Calculated properties

According to r2SCAN+rVV10 with HSE06 band edges, cubic BeS(111)B on top of rhombohedral RbHoO₂(0001) (remark: 4f levels left out) has a valence-band edge of the film above that of the substrate of 1.62 eV and a conduction-band edge of the film above that of the substrate of 0.635 eV.
According to r2SCAN+rVV10 with HSE06 band edges, tetragonal CaHCl(001) on top of tetragonal BiOI(001) has a valence-band edge of the film above that of the substrate of 0.174 eV and a conduction-band edge of the film above that of the substrate of 3.08 eV.
At the r2SCAN+rVV10 level, tetragonal Ni₃P(110) on rhombohedral GeSb₂Te₄(0001) shows a minimum interfacial distance of 2.52 Å and an interfacial dipole of 0.419 eV.
At the r2SCAN+rVV10 level, a TaC(100) contact to single-layer ZrS₃ shows a work of adhesion W_adh for rigid separation of 0.791 J m⁻², a height of the monolayer above the substrate surface of 2.95 Å, a contact work function of 3.67 eV and a ΔE_vac on adding the sheet of 1.00 eV.
According to r²SCAN, ZrZn₂Sn (P4₂/mmc, no. 131) has a bulk modulus of 104 GPa.
At the r2SCAN+rVV10 level, P63/mmc TaS2(0001) on Immm Sr2PdO3(101) (remark: this method failed a lab check: work of separation) shows an interface separation energy of 0.894 J m⁻².
At the r2SCAN+rVV10 with HSE06 band edges level, cubic CsPbBr₃(110) on top of cubic BaSnO₃(110), coincidence cell 2 shows a valence-band edge of the film above that of the substrate of 3.35 eV and a conduction-band edge of the film above that of the substrate of 1.79 eV.
According to r2SCAN+rVV10, trigonal CaCd₂Sb₂(101̄1) on TiO₂(100) (P4₂/mnm) has an interface separation energy of 0.681 J m⁻², a minimum interfacial distance of 2.28 Å and an interfacial dipole of -1.26 eV.
At the r²SCAN level, Sc₅Zr₃N₈ (R3̄m, no. 166) shows a V/N of 11.6 A^3/atom.
At the HSE06 with r2SCAN's spin-orbit shift level, MoTeS on PtTeS shows a calculated band gap of the bottom layer of 1.23 eV and a calculated band gap of the top layer of 1.49 eV.
At the r2SCAN+rVV10 level, P-3m1 PtSe2(0001) on I4/mmm Ca4As2O(001) shows a minimum interfacial distance of 3.00 Å and an interfacial dipole of 1.45 eV.
At the r2SCAN+rVV10 level, Pm-3m TmTl(110) on Ia-3 In2O3(110) shows a minimum interfacial distance of 2.05 Å and an interfacial dipole of -0.0257 eV.